{"formula": "diffusion of the interstitial H along the (103)[010] symmetric tilt grain boundary in C11b MoSi2", "xc": "GGA-PBEsol", "remark": "not checked against measurements", "segregation energy referenced to the identical defect in bulk MoSi2 (negative values favor segregation) [eV]": 0.04}